Simulation summary

* ZrFePt2 (space group P4/mmm): r²SCAN absolute local spin moment on Zr including SOC 0.35 μB, absolute local spin moment on Fe including SOC 2.72 μB, net spin magnetisation including spin-orbit coupling 2.09 μB per formula unit
* tetragonal La2NiIr4Ga3 (space group P-4m2, tetragonal): r²SCAN absolute local spin moment on Ni including SOC 0.74 μB, net spin magnetisation including spin-orbit coupling 1.03 μB per formula unit
* triclinic NiInHfS3 (space group P-1, triclinic): r²SCAN absolute local spin moment on Ni including SOC 0.78 μB, net spin magnetisation including spin-orbit coupling 0.99 μB per formula unit
* cubic Ba2ScCmO6 (space group Fm-3m, cubic): r²SCAN absolute local spin moment on curium including SOC 4.72 μB, net spin magnetisation including spin-orbit coupling 4.84 μB per formula unit
* trigonal TlNiCrCl6 (space group P312, trigonal): r2SCAN+U+rVV10 absolute local spin moment on Ni including SOC 1.67 μB, absolute local spin moment on Cr including SOC 2.74 μB
* PdTaF6 (space group I4/mmm): r²SCAN absolute local spin moment on Pd including SOC 0.79 μB, net spin magnetisation including spin-orbit coupling 0.98 μB per formula unit
* tetragonal Ti2W (space group I4/mmm, tetragonal): r²SCAN absolute local spin moment on Ti including SOC 0.40 μB, net spin magnetisation including spin-orbit coupling 1.05 μB per formula unit
* tetragonal Fe2AuAl3 (space group P4/mmm, tetragonal): r²SCAN absolute local spin moment on Fe including SOC 1.65 μB
* tetragonal Pd3Au (space group I4/mmm, tetragonal): r²SCAN absolute local spin moment on Pd including SOC 0.15 μB, net spin magnetisation including spin-orbit coupling 0.44 μB per formula unit
* cubic Nb6FeIr (space group Pm-3, cubic): r²SCAN absolute local spin moment on Fe including SOC 2.69 μB
* monoclinic Tl2MnCl5 (space group Cm, monoclinic): r2SCAN+U+rVV10 absolute local spin moment on Mn including SOC 3.71 μB, net spin magnetisation including spin-orbit coupling 4.00 μB per formula unit
* monoclinic Rb2NpO2Cl4 (space group C2/m, monoclinic): r2SCAN+rVV10 absolute local spin moment on Np including SOC 0.75 μB, net spin magnetisation including spin-orbit coupling 0.93 μB per formula unit
* hexagonal FrCmO2 (space group P63/mmc, hexagonal): r²SCAN absolute local spin moment on curium including SOC 6.26 μB
* tetragonal CoAt2 (space group I-42d, tetragonal): r2SCAN+rVV10 absolute local spin moment on Co including SOC 2.32 μB
* monoclinic Tl5CrSe4 (space group C2/m, monoclinic): r2SCAN+rVV10 absolute local spin moment on Cr including SOC 3.01 μB
* Hf3ZrZn8 (space group P3m1): r²SCAN absolute local spin moment on Hf including SOC 0.62 μB, absolute local spin moment on Zr including SOC 0.76 μB, net spin magnetisation including spin-orbit coupling 4.45 μB per formula unit
* rhombohedral RbLi6OsO6 (space group R-3m, rhombohedral): r²SCAN absolute local spin moment on Os including SOC 1.42 μB
* orthorhombic CrMn2Ir5 (space group Pbam, orthorhombic): r²SCAN absolute local spin moment on Cr including SOC 2.75 μB, absolute local spin moment on Mn including SOC 3.24 μB, absolute local spin moment on Ir including SOC 0.21 μB, net spin magnetisation including spin-orbit coupling 2.36 μB per formula unit
* VRuPt2 (space group Pmmn): r²SCAN absolute local spin moment on V including SOC 0.71 μB, absolute local spin moment on Ru including SOC 0.97 μB, absolute local spin moment on Pt including SOC 0.20 μB, net spin magnetisation including spin-orbit coupling 0.61 μB per formula unit
* cubic Cs2TlCrBr6 (space group Fm-3m, cubic): r2SCAN+U+rVV10 absolute local spin moment on Cr including SOC 2.96 μB
* Sr2AmNbO6 (space group P21/c): r²SCAN absolute local spin moment on Am including SOC 5.14 μB, net spin magnetisation including spin-orbit coupling 5.83 μB per formula unit
* rhombohedral Y3RhPt8 (space group R3m, rhombohedral): r²SCAN absolute local spin moment on Rh including SOC 0.64 μB
* orthorhombic SrIrO4 (space group Cmc21, orthorhombic): r²SCAN absolute local spin moment on Ir including SOC 0.85 μB
* tetragonal K2CoNpO6 (space group I4/mmm, tetragonal): r2SCAN+U absolute local spin moment on Co including SOC 1.76 μB